Computed values

Formula; Space group; System; Theory; Remark; Result
monoclinic Ti3Cu2Al4; C2/m, no. 12; (010) facet, 6.4 Å thick film; AM05; -; work function 4.17 eV
cubic HfMnIr2; Fm-3m, no. 225; neutral Hf vacancy defect, 32-atom supercell; r2SCAN; -; "average outward relaxation of the first-neighbor shell around the defect -0.034 angstrom; maximum host-atom displacement Δr_max 0.069 angstrom"
rhombohedral ordered K2.5Li0.5As; R-3m, no. 166; -; WC; -; m_e* 0.13 mₑ
tetragonal MoNi8; I4/mmm, no. 139; -; GAM; -; density of states within about 0.4 eV of the Fermi energy 1.318 states/eV per atom
hexagonal LaRuZn; P-62m, no. 189; -; HSE06; -; density of states within about 0.2 eV of the Fermi energy 0.484 states/eV per atom
tetragonal La3Cr2N6; I4/mmm, no. 139; (101) facet, 3.7 Å thick film; r2SCAN; -; "density of states within about 0.2 eV of the Fermi energy 0.195 states/eV per atom; spin polarisation of the electronic states near the Fermi level 100 %"
CoAg; P3m1; (11-20) surface, 8.1 Å film; PBEsol; -; calculated band gap E_g 0.00 eV
monoclinic RbAgS3; C2/c, no. 15; -; HSE06; -; mean atomic volume 29.6 Å³ per atom
hexagonal K3Bi; P63/mmc, no. 194; S replacing Bi, substitution level 1/6; r2SCAN; -; calculated energy gap between occupied and unoccupied states 0.000 eV
orthorhombic CsRbPdSe2; Imm2, no. 44; (100) facet, 11.5 Å thick film; PBEsol; doubtful; work function 2.63 eV
tetragonal Nb6MoCr; I4/mmm, no. 139; (100) facet, 6.8 Å thick film; PBEsol; -; net magnetization 0.10 μB/atom
tetragonal Y2Ni3ZnGe4; P-4m2, no. 115; Al replacing Zn, substitution level 1/4; MACE-MPA-0 (machine-learned potential); -; substitution energy -0.31 eV
tetragonal Ba3Ni2O6; I4/mmm, no. 139; (101) facet, 7.6 Å thick film; BEEF-vdW; doubtful: it includes the strain energy of another functional's geometry; specific surface energy 0.65 J/m²
orthorhombic Al2GeO5; Cmcm, no. 63; -; MACE-MPA-0+D3(BJ) (machine-learned potential); -; bulk elastic modulus 194 GPa
monoclinic K2HSBr; P21/m, no. 11; neutral S interstitial, supercell size: 40 atoms, reference: pure elements; r2SCAN; -; defect formation enthalpy ΔH_f 0.81 eV
monoclinic MgAuBiTe3; P21/m, no. 11; -; SevenNet-0 (machine-learned potential); -; bulk elastic modulus 26 GPa
CsCl-type LaTl; -; neutral La vacancy defect, La-rich case, periodic cell with 32 atoms; HSE06; doubtful: it includes the strain energy of another functional's geometry; defect formation enthalpy ΔH_f 1.75 eV
orthorhombic Mg5In6Al; Immm, no. 71; (001) facet, 6.8 Å thick film; HSE06; -; calculated band gap E_g 0.00 eV
orthorhombic Ga4NP2Sb; Pmm2, no. 25; Se replacing Sb, substitution level 1/4; r2SCAN; -; "lattice constant a 3.783 angstrom; lattice constant b 3.811 angstrom; c 10.73 angstrom; mean dopant–neighbour distance over the 4 closest atoms 2.528 angstrom; volume change per atom -0.895 %"
tetragonal CoPt3; I4/mmm, no. 139; (100) facet, 7.6 Å thick film; r2SCAN; -; specific surface energy 2.04 J/m²
monoclinic W2Mo9; C2/m, no. 12; -; SevenNet-l3i5 (machine-learned potential); -; bulk elastic modulus 277 GPa
hexagonal Nb4B2SnP; P-6m2, no. 187; neutral P vacancy defect, supercell size: 32 atoms, reference: pure elements; SevenNet-0 (machine-learned potential); -; defect formation enthalpy ΔH_f 2.41 eV
orthorhombic Na3Ca2BiO6; Fddd, no. 70; -; WC; -; "calculated largest energy gap near the Fermi level 3.451 eV; calculated energy gap between occupied and unoccupied states 1.444 eV"
monoclinic BaPdO3; C2/m, no. 12; (100) facet, 4.9 Å thick film; r2SCAN+rVV10; -; specific surface energy 0.74 J/m²